DFT results

Formula & Space group & Case & Theory & Result \\
\hline
La6BiSb3Te2 & P-1 & Y substituting for La (next to 1 Bi, 3 Sb and 2 Te), 1 in 18 & DFT-r2SCAN & lattice constant a 4.625 Å; lattice constant b 9.253 Å; lattice constant c 10.34 Å; mean distance from the doped site to its 6 nearest neighbours 3.195 Å; change in volume per atom -0.780 % \\
Ni5SbGe2S8 & I-4m2 & far pair & DFT-r2SCAN & lattice constant a 7.420 Å; lattice constant c 20.93 Å; shortest distance between the two Sb atoms 6.414 Å \\
InGa3PAs3 & P1 & Be substituting for Ga (next to 3 As and 1 P), 1 in 12 & DFT-r2SCAN & lattice constant a 4.009 Å; lattice constant b 6.967 Å; lattice constant c 6.985 Å; mean distance from the doped site to its 4 nearest neighbours 2.289 Å; change in volume per atom -1.803 % \\
Cu3Sn & P63/mmc & - & DFT-r2SCAN & lattice constant a 5.526 Å; lattice constant c 4.250 Å \\
CoFe2Ni8Pt & P2/m & molybdenum substitutional on iron (MoFe), 1 in every 4 substituted & DFT-PBEsol & lattice constant a 5.027 Å; lattice constant b 3.510 Å; lattice constant c 7.928 Å; mean distance from the doped site to its 12 nearest neighbours 2.501 Å; change in volume per atom 1.125 % \\
AgBiLa2 & P4/mmm & - & DFT-r2SCAN & lattice constant a 5.377 Å; lattice constant c 4.183 Å \\
Pd6PtRh & P4/mmm & nickel substitutional on palladium (NiPd) (next to 8 Pd, 2 Pt and 2 Rh), 1 in every 24 substituted & DFT-PBEsol & lattice constant a 3.856 Å; lattice constant c 7.722 Å; mean distance from the doped site to its 12 nearest neighbours 2.693 Å; change in volume per atom -0.705 % \\
HfMn16Ni15 & Fm-3m & - & DFT-r2SCAN & lattice constant a 11.76 Å \\
Fe3Ni3Pt2 & P4mm & - & DFT-PBEsol & lattice constant a 3.621 Å; lattice constant c 7.355 Å \\
Ba3FeNb2O9 & P-3m1 & titanium substitutional on niobium (TiNb), 1 in every 6 substituted & DFT-r2SCAN & lattice constant a 5.759 Å; lattice constant c 7.069 Å; mean distance from the doped site to its 6 nearest neighbours 2.016 Å; change in volume per atom -1.087 % \\
CHf2N3Ti2 & P4/mmm & oxygen substitutional on carbon (OC), 1 in every 4 substituted & DFT-r2SCAN & lattice constant a 4.420 Å; lattice constant c 4.421 Å; mean distance from the doped site to its 6 nearest neighbours 2.322 Å; change in volume per atom 0.034 % \\
Ca3Ga9Zn2 & C2/m & mercury substitutional on gallium (HgGa) (12-fold site), 1 in every 18 substituted & DFT-r2SCAN & lattice constant a 13.50 Å; lattice constant b 9.800 Å; lattice constant c 4.296 Å; mean distance from the doped site to its 12 nearest neighbours 3.049 Å; change in volume per atom 1.071 % \\